Computed values

## ordered Mg0.75Cd0.25As2 (C222, orthorhombic)
DFT (r2SCAN) results
mean distance from Mg to its 4 nearest neighbours: 2.671 Å

## ordered Mg0.75Zn0.25S0.5Te0.5 (C2, monoclinic)
DFT (r2SCAN) results
mean distance from Mg to its 4 nearest neighbours: 2.625 Å
mean distance from Zn to its 4 nearest neighbours: 2.513 Å

## ordered MgGeP1.5As0.5 (C2, monoclinic)
hybrid DFT (HSE06) results
mean distance from Mg to its 4 nearest neighbours: 2.560 Å

## ordered Mg0.25Zn0.25Cd0.5Te (Pm, monoclinic)
DFT (r2SCAN) results
mean distance from Mg to its 4 nearest neighbours: 2.778 Å
mean distance from Zn to its 4 nearest neighbours: 2.682 Å

## magnesium silicon diphosphide (Cm, monoclinic)
hybrid DFT (HSE06) results
mean distance from Mg to its 4 nearest neighbours: 2.517 Å

## Ca2MgCd3Sb4 (Cm)
DFT-PBEsol results
mean distance from Mg to its 4 nearest neighbours: 2.866 Å
mean distance from Cd to its 4 nearest neighbours: 2.886 Å

## ordered Ba2Mg0.5Cd0.5Bi2 (Cm, monoclinic)
DFT (r2SCAN) results
mean distance from Mg to its 4 nearest neighbours: 3.046 Å
mean distance from Cd to its 4 nearest neighbours: 3.081 Å

## ordered Mg0.25Cd0.25Hg0.5S (Pm, monoclinic)
DFT (r2SCAN) results
mean distance from Mg to its 4 nearest neighbours: 2.462 Å
mean distance from Cd to its 4 nearest neighbours: 2.536 Å

## ordered Cd0.2Mg0.8S0.4Te0.6 (Cm, monoclinic)
DFT (r2SCAN) results
mean distance from Mg to its 4 nearest neighbours: 2.667 Å

## MgZn2Se3 (Cm)
DFT (r2SCAN) results
mean distance from Mg to its 4 nearest neighbours: 2.549 Å
mean distance from Zn to its 4 nearest neighbours: 2.469 Å

## Mg5ZnS2Se2Te2 (P1)
DFT (r2SCAN) results
mean distance from Mg to its 4 nearest neighbours: 2.612 Å

## CdMg2Se3 (Cmc21, orthorhombic)
DFT (r2SCAN) results
mean distance from Mg to its 4 nearest neighbours: 2.573 Å

## ordered Mg0.5Cd0.5GeP1.5As0.5 (P1, triclinic)
hybrid DFT (HSE06) results
mean distance from Mg to its 4 nearest neighbours: 2.553 Å

## ordered Mg0.5Cd0.25Hg0.25S0.25Se0.75 (Amm2, orthorhombic)
hybrid DFT (HSE06) results
mean distance from Mg to its 4 nearest neighbours: 2.550 Å

## Mg5CdTe6 (Pm)
hybrid DFT (HSE06) results
mean distance from Mg to its 4 nearest neighbours: 2.800 Å
mean distance from Cd to its 4 nearest neighbours: 2.839 Å

## Mg3CaSe4 (Cm, monoclinic)
DFT (r2SCAN) results
mean distance from Mg to its 4 nearest neighbours: 2.602 Å
mean distance from Ca to its 4 nearest neighbours: 2.775 Å

## ZnMgHg4Se4Te2 (C222, orthorhombic)
DFT (r2SCAN) results
mean distance from Mg to its 4 nearest neighbours: 2.609 Å

## Mg5S2SeTe2 (Cm)
DFT (r2SCAN) results
mean distance from Mg to its 4 nearest neighbours: 2.619 Å

## ordered Mg0.5Zn0.5SiAs2 (Pc, monoclinic)
DFT (r2SCAN) results
mean distance from Mg to its 4 nearest neighbours: 2.591 Å
mean distance from Zn to its 4 nearest neighbours: 2.479 Å